Within r2SCAN+rVV10//rev-vdW-DF2, the reaction Al(N(CH3)3)* → Al* + N(CH3)3* on Al-terminated D023-ZrAl3(110) (remark: this method puts whole depositions too far uphill) is found to have a reaction energy (each species adsorbed separately) of -0.28 eV.

Within RPBE//r2SCAN+rVV10, the reaction Cl* + SiMe3* → SiMe3Cl (ligand's removal by a reducing agent's fragment; following SiMe3Cl → SiMe3* + Cl*; the grafted Si is bonded to three Ta of the surface) on Ta(110) surface, no adsorbates or surface termination groups (1.23 nm² surface cell) (remark: not checked against measurements; its electronic state is in doubt) is found to have a reaction energy (to the adsorbed products, before desorption) of 1.46 eV and a desorption energy of the gaseous product of -0.32 eV.

Within r2SCAN on r2SCAN+rVV10 geometries, the reaction Ge-Se + NH3 → Ge-NH2 + H-Se of one molecule with one Ge-Se bond in a-GeSe<sub>2</sub> (one typical bond, r = 2.35 Å, θ(Ge–Se–Ge) = 107°, nearest neighbors of attacked Ge: 4 Se, of leaving Se: 2 Ge) (remark: the same calculation in r2SCAN+rVV10 missed its lab check on reaction energies; a learned potential made the glass) is found to have a reaction energy (from the free gas and the empty glass, negative if favourable) of 1.00 eV.

the reaction Cu(acac)* + H* → Cu* + Hacac* on Al/Cu-terminated η2-CuAl(001) (axes b < c < a) (Hacac: acetylacetone (enol), acac: acetylacetonate) was studied in optB88-vdW//rev-vdW-DF2 (remark: this method puts whole depositions too far uphill), where its reaction energy (each species adsorbed separately) equals 0.35 eV.

Within rev-vdW-DF2//r2SCAN+rVV10, the reaction H* + H* → H2(g) (recombinative desorption) at two neighbouring top atoms (Ga-H and Ga-H) on H-covered GaN(0001), with one Sc atom in the nearest like top site that isn't bonded to the site (θ_H = 0.75 ML, cell area 1.05 nm²) (remark: not checked against measurements; the initial surface has a lower form) is found to have a reaction energy (to the separated products) of 1.21 eV and a reaction energy (to the adsorbed products, before desorption) of 2.03 eV.

The etch step *RuF2 + *F → RuF3(g) (the Ru is an adatom, and takes F from the terrace) on Ru(10-10) with 4.4 F per nm² on its terrace (0.92 nm² cell) was studied in r2SCAN+rVV10 (remark: not checked against measurements; r2SCAN+rVV10's magnetism here may be an artefact; the open-shell product is less sure), where its reaction energy (to the separated products) equals 4.73 eV.

Within rev-vdW-DF2 on r2SCAN+rVV10 geometries, the reaction Si-H + HBr → Si-Br + H2 of one molecule with one Si-H bond in Si-rich a-SiN:H with 13 at.% H (Si<sub>52</sub>N<sub>56</sub>H<sub>16</sub> model) (one site selected as typical, initial bond length 1.49 Å, attacked Si linked to 2 H and 2 N, leaving-group H to 1 Si) (remark: the same calculation in r2SCAN+rVV10 missed its lab check on reaction energies; the glass is a bond-switching model) is found to have a reaction energy (from the free gas and the empty glass, with the by-product removed to the gas, negative if favourable) of -0.41 eV.

Within rev-vdW-DF2, the Si-terminated HfSi(210) (axes b < c < a) step HI* + O* → OH* + I* (remark: not checked against measurements) is found to have a reaction energy (each species adsorbed separately) of -0.57 eV.

Within r2SCAN+rVV10//rev-vdW-DF2, the reaction Al(N(CH3)2)(acac)* → Al(N(CH3)2)* + acac* on Al-terminated NiAl(100) (acac: acetylacetonate) (remark: this method puts whole depositions too far uphill) is found to have a reaction energy (each species adsorbed separately) of 0.15 eV.

the reaction Al(CH3)2Cl2* → Al(CH3)2Cl* + Cl* on Al-terminated Ni2Al3(10-11) was studied in r2SCAN+rVV10//rev-vdW-DF2 (remark: this method puts whole depositions too far uphill), where its reaction energy (each species adsorbed separately) equals -0.33 eV.

the dissociation of adsorbed SiCl<sub>3</sub>F into adsorbed SiCl<sub>3</sub> and F on Ni/Si-terminated NiSi(010) (b < a < c setting) was studied in RPBE//rev-vdW-DF2 (remark: not checked against measurements), where its reaction energy (each species adsorbed separately) equals -0.66 eV.

The etch step (*O)3Si(OH) + HF(g) + NH3(g) → (*O)2SiF(OH) + *OH + NH3(g) (HF breaking the Si-O back bond, with NH3 as the proton's relay) on a-SiO<sub>2</sub> (1.4 free OH nm⁻²) (Si center with Si-O distances of 1.62, 1.63, 1.65 and 1.66 Å before reaction, 1.66 Å bond cleaved, 1.45 nm² simulation cell) was studied in rev-vdW-DF2//r2SCAN+rVV10 (remark: not checked against measurements; one patch of a glass that a learned potential made; one site of one small amorphous model; other bonds change too; the surface is metastable, as it has a lower form), where its reaction energy (from the separated reactants to the separated products) equals -1.74 eV and its desorption energy of the gaseous product equals 0.79 eV.

The reaction MoCl4* → MoCl3* + Cl* (further dissociation; following MoCl5 → MoCl4* + Cl*; the grafted Mo is bonded to three Rh of the surface) on Rh(111) surface, no adsorbates or surface termination groups (0.99 nm² surface cell) was studied in rev-vdW-DF2//r2SCAN+rVV10 (remark: not checked against measurements; its electronic state is in doubt; r2SCAN+rVV10's magnetism here may be an artefact), where its reaction energy equals 0.28 eV and its reaction energy (to the product, at the best site found) equals -0.27 eV.

The reaction Si-Si + HCl → Si-Cl + H-Si of one molecule with one Si-Si bond in amorphous Si:H at 10 at.% H concentration (cell composition H<sub>12</sub>Si<sub>108</sub>) (averaged over 3 representative bonds) was studied in rev-vdW-DF2 on r2SCAN+rVV10 geometries (remark: the same calculation in r2SCAN+rVV10 missed its lab check on reaction energies; a learned potential made the glass; some cells of the glass have a lower form; many such bonds gave no path; at some sites the attacked bond doesn't fully break), where its reaction energy (from the free gas and the empty glass, negative if favourable) equals 0.31 eV.

the reaction HCO* → CO* + H* on Hf/N-terminated HfN(100) was studied in RPBE//rev-vdW-DF2 (remark: not checked against measurements), where its reaction energy (each species adsorbed separately) equals 0.10 eV.

the reaction cyclo[C(CH2O)CHCHCHCH]* → cyclo[C(CH2)CHCHCHCH]* + O* on Pt(111) was studied in rev-vdW-DF2 (remark: not checked against measurements), where its reaction energy (each species adsorbed separately) equals -0.43 eV.

adsorbed CH<sub>3</sub>CHCH<sub>2</sub>N(CH<sub>3</sub>)CH<sub>3</sub> → adsorbed CH<sub>3</sub>N(CH<sub>3</sub>)CH<sub>2</sub>CHCH<sub>2</sub> + adsorbed H on θ-CuAl<sub>2</sub>(101) with Al/Cu termination was studied in r2SCAN+rVV10//rev-vdW-DF2 (remark: not checked against measurements), where its reaction energy (each species adsorbed separately) equals -0.04 eV.

CH<sub>3</sub>CCH(ads) → CH<sub>3</sub>C(ads) + CH(ads) on mixed-terminated (Co/Si) CoSi<sub>2</sub>(110) was studied in rev-vdW-DF2 (remark: not checked against measurements), where its reaction energy (each species adsorbed separately) equals 0.36 eV.

Within r2SCAN+rVV10, the reaction Si-O + H2 → Si-H + H-O of one molecule with one Si-O bond in amorphous Al2SiO5 (at one 1.64 Å bond picked as typical, with the attacked Si bonded to 4 O, and the leaving O to 1 Si and 2 Al at angles of 128° and 132° to the bond) (remark: this method missed its lab check on reaction energies; a learned potential made the glass; other bonds change too; the search is unsure in glasses with a metal) is found to have a reaction energy (from the free gas and the empty glass, negative if favourable) of 1.47 eV.

the surface reaction Al(Me-amd)* ⟶ Al* + Me-amd* on a Co(0001) slab (Me-amd: N,N'-dimethylacetamidinate) was studied in optB88-vdW//rev-vdW-DF2 (remark: this method puts whole depositions too far uphill), where its reaction energy (each species adsorbed separately) equals 0.87 eV.

The ligand transfer F* + SiCl4 → Cl* + SiFCl3, which hands Cl to the added Ga atom (originally bonded to 6 F) on GaF<sub>3</sub>(01-12) carrying one additional GaF<sub>3</sub> formula unit (2.01 nm² surface cell) was studied in rev-vdW-DF2//r2SCAN+rVV10 (remark: not checked against measurements; the product has a lower form), where its reaction energy (from the separated reactants to the separated products) equals -0.56 eV.

the reaction MoH2Cp2* → MoH2(Cp)* + (Cp)* on Mo(110) was studied in rev-vdW-DF2 (remark: this method puts whole depositions too far uphill; an adsorbate's ring lies on the surface, and has nearly left its metal), where its reaction energy (each species adsorbed separately) equals -0.31 eV.

Within RPBE//r2SCAN+rVV10, the reaction GeH3CH3(g) → GeH2CH3* + H* (dissociative adsorption) at facing atoms of two dimer rows (bare Si and bare Si) on clean Si(001)-(2×1) (2.36 nm² surface cell) (remark: not checked against measurements; a state with two lone dangling bonds may have a lower, spin-polarized form) is found to have a reaction energy (from the separated reactants to the product) of -1.37 eV.

Within rev-vdW-DF2, the reaction H2* + Cl* → HCl* + H* on Si-terminated MnP-type RhSi(011) (axes b < a < c) precovered with 8.8 Cl per nm² (1.58 nm² cell) (remark: not checked against measurements) is found to have a reaction energy (each species adsorbed separately) of 0.04 eV.